Compound  System  Functional  Remark  Rising-edge energy at 0.25 Mb in the O K-edge absorption spectrum [eV]  Spectral centroid E$_{c}$ of the oxygen K-edge absorption in the range 528 to 548 eV [eV]  O K-edge XAS peak position (1st of 2 peaks) [eV]  O K-edge XAS peak position (peak 2 of 2) [eV]
amorphous InGaZnO4  O atom (neighbours Ga at 1.91 Å (which has 5 O), Zn at 2.01 Å (4 O), In at 2.17 Å (5 O), In at 2.21 Å (5 O); 2.6 Å from the defect) at an O vacancy (charge +2; the missing O was bonded to 2 In, 1 Ga and 1 Zn; nearest metals In at 2.3 Å, Zn at 2.4 Å, In at 2.5 Å, Ga at 2.8 Å and Zn at 3.3 Å), 1 eV broadening, energy scale calibrated to ZnO's measured peak  r2SCAN with half a core hole  such values missed their lab check; a learned potential made the glass  532.31  538.73  535.5  538.8